DFT results

According to HSE06, the Sb vacancy in Cu3SbSe3 (Pnma) (remark: further charges may be stable) has an E(2-/3-) - E_VBM of 0.94 eV and an E_CBM - E(2-/3-) of 0.38 eV.
At the HSE06 level, F substituting for O in CuNbO3 (P2_1/c) (site 4e at 0.25 0.62 0.01) (remark: further charges may be stable) shows an E(+/0) - E_VBM of 1.82 eV and an E_CBM - E(+/0) of 0.00 eV.